A Zn atom (bonded to 4 O at 1.92 to 2.09 Å) in amorphous mixed oxide of indium, gallium and zinc in the atomic proportions 1:1:2 (pristine structure from quench run 5) was studied in LAK on r2SCAN geometries (remark: such values missed their lab check; a learned potential made the glass; the sign means little, as η is near 1), where its zinc-67 quadrupolar coupling C_Q equals -14.3 MHz. gaseous WF5(SH) (name: pentafluoro(sulfanyl)tungsten) was studied in ωB97M-V//ωB97X-D3(BJ) (remark: not checked against measurements), where its vertical IP equals 10.99 eV, its adiabatic ionization energy (AIE) equals 9.97 eV, its EA_v equals 2.97 eV, its AEA equals 3.43 eV and its VDE (anion) equals 3.92 eV. vacancy-compensated Ba-doped Pca2₁ ZrO$_2$, Ba on 3.12% of cation sites and vacancies on 1.56% of O sites ((111) film, -2% biaxial strain, one Zr$_{31}$BaO$_{63}$ SQS) was studied in r2SCAN+rVV10, where its ECN of Ba equals 6.9, its d$_{mean}$(Ba), bond length equals 2.585 angstrom, its ECN of Zr equals 6.6, its d$_{mean}$(Zr), bond length equals 2.130 angstrom, its ECN of O equals 3.3 and its d$_{mean}$(O), bond length equals 2.130 angstrom. Interstitial F in monoclinic HfO2 [P21/c] (net spin 1 μB at charge 0 and 0 μB at charge -1, in a metastable form at charge -1) was studied in r²SCAN (remark: from an extrapolated curve; such values missed their lab check), where its energy released on relaxing charge state 0 from the equilibrium geometry of charge state -1 to its own equals 1.25 eV and its Huang–Rhys factor S for relaxation in charge state 0 from the geometry of charge state -1 equals 42. Within PBEsol + SOC + Landauer transport, the fcc Au bicrystal boundary of Σ3 asymmetric tilt type, (55-1)∥(117), tilt axis [1-10] (remark: the same calculation in r2SCAN missed its lab check) is found to have a RA of 0.191 fΩ m², a mean probability of electron backscattering into the (55-1) grain for incidence from that grain of 15.3 %, a mean probability of electron backscattering into the (117) grain for incidence from that grain of 13.6 % and a ballistic Landauer conductance per unit area of 0.7565 ×10¹⁵ S/m². the reaction Ni(CH2CHCH2)* + H* → Ni* + CH3CHCH2* on Al/Ni-terminated NiAl(110) was studied in RPBE//rev-vdW-DF2 (remark: this method puts whole depositions too far uphill), where its ΔE$_{rxn}$ (species adsorbed separately) equals 0.71 eV. Within ωB97X-D3(BJ), gaseous GaH3(OH2) (name: aquatrihydridogallium) is found to have a center-to-ligand d$_{min}$(Ga–H) of 1.567 angstrom, a largest Ga–H separation between centre and ligand of 1.578 angstrom, a Ga–O separation of 2.206 angstrom, a narrowest H–Ga–H angle of 118 deg, a max. bond angle H-Ga-H of 119 deg and a θ$_{min}$(H–Ga–O) of 94 deg. Within r²SCAN, polar orthorhombic (Pca21) Hf0.5Zr0.5O2 with La on 6.25% of the cation sites and compensating vacancies on 1.56% of the O sites ((001) film at -3% biaxial strain, one quasi-random Hf15Zr15La2O63 cell, uniform polarization reversal through the tetragonal structure) (remark: the same calculation in r2SCAN+rVV10 missed its lab check; the tetragonal structure is distorted; real films switch at far lower fields) is found to have an E$_c$,int from the path's maximum slope, forward direction of 19.6 MV/cm and an intrinsic coercive field from the maximum slope of the switching path, backward of 12.7 MV/cm. Within harmonic transition-state theory on rev-vdW-DF2, the reaction MoH2Cp2* → MoH2(cyclo[CCHCHCHCH])(Cp)* + H* on Mo(110) precovered with 4.6 H per nm² (surface cell area 1.75 nm²) (remark: this method missed its lab check on clean surfaces' barriers; may be too fast, as any rise to the separated fragments isn't counted) is found to have a decadic logarithm of the forward rate coefficient in s⁻¹ at 200 °C of 5.0, a decadic logarithm of the forward rate coefficient in s⁻¹ at 300 °C of 6.5, a decadic logarithm of the forward rate coefficient in s⁻¹ at 400 °C of 7.5 and a log10 of the reactive sticking coefficient at 300 °C, neglecting site blocking by the layer of 0.0. Tricarbonyl(trimethylenemethane)ruthenium adsorbed on a full inhibitor layer of butanoic acid (bound by nPrCOOH + OH* → C4H7O2* + H2O; 3.4 per nm²), less one molecule per cell, on amorphous SiO$_2$ surface with an OH density of 4.1 nm⁻² (1.45 nm² supercell) was studied in transition-state theory on rev-vdW-DF2//r2SCAN+rVV10 (remark: not checked against measurements; one patch of a glass that a learned potential made; the slab has a lower form; with estimated vibrations), where its log10 of the rate constant for non-dissociative desorption in s⁻¹ at 150 °C equals 12.4. PBr$_2$⁻ formation by electron attachment to gas-phase PClBr$_2$ with loss of a neutral chlorine atom was studied in PBE0-D3(BJ)//ωB97X-D3(BJ) (remark: not checked against measurements), where its 0 K thermochemical limit for the reaction equals 1.49 eV. Within optB88-vdW//rev-vdW-DF2, the dissociation of adsorbed Al(C$_2$H$_5$)$_3$Cl into adsorbed Al(C$_2$H$_5$)$_3$ and Cl on the Al/Ir-terminated IrAl(110) surface (remark: the same calculation in rev-vdW-DF2 missed its lab check; a bond is so stretched that an adsorbate may be little more than its pieces) is found to have a barrier height from the adsorbed reactant to the transition state of 0.28 eV. SiFI3 adsorbate on the silicon-terminated (112) face of tetragonal-phase WSi2 was studied in detailed balance with unit sticking on r2SCAN+rVV10//rev-vdW-DF2 (remark: the same calculation in rev-vdW-DF2 missed its lab check on binding energies), where its common logarithm of the desorption rate coefficient k$_{des}$ in s⁻¹ at 200 °C equals 9.8, its common logarithm of the desorption rate coefficient k$_{des}$ in s⁻¹ at 300 °C equals 11.0 and its common logarithm of the desorption rate coefficient k$_{des}$ in s⁻¹ at 400 °C equals 11.8. Within ωB97M-V/SMD//B3LYP-D4, Si–O bond cleavage in Si(OSiH$_3$)$_2$F-OSiH$_3$ (a cluster model of SiO$_2$) by HF$_2$⁻ in aqueous solution (second alternative to the lowest reaction path found, via an associative mechanism, 3 extra explicit waters, c(etchant) = 1 mol/L) (remark: this method missed its lab check) is found to have a ΔG‡(25 °C, largest rise from reactants or any earlier minimum) of 48.5 kJ/mol. A P atom occupying a Si lattice site adjacent to a Hf atom occupying a Si lattice site in beta-silicon nitride [#176] (charge +1, C1 but nearly Cs symmetry, atom: the defect's P, with 4 N as neighbours) was studied in RPBE at r2SCAN's lattice, where its Einstein wavenumber ν̃_E in the stiffest direction with the remaining atoms held fixed equals 659 cm⁻¹. gaseous Zn(acac)2(SMe2) (acac: acetylacetonato) was studied in PBE0-D3(BJ), where its shortest center-to-ligand Zn-O distance equals 1.981 angstrom, its maximum centre–ligand Zn–O bond distance equals 2.028 angstrom, its r(Zn-S) between the central atom and the ligand equals 2.531 angstrom, its IAO net atomic charge on the central zinc atom equals 1.49 e and its QTAIM charge on the central Zn equals 1.36 e.